Simulation summary

At the optPBE-vdW level, a (11-20) slab of barium palladium phosphide (BaPdP) [P-6m2] (film thickness 10.4 Å) (remark: doubtful: it includes the strain energy of another functional's geometry) shows a surface energy σ of 0.90 J/m².

According to WC, a neutral missing titanium atom in intermetallic TiV2 [Fd-3m] (24-atom host supercell, Ti-rich regime) (remark: doubtful: it includes the strain energy of another functional's geometry) has a defect formation energy of 3.19 eV.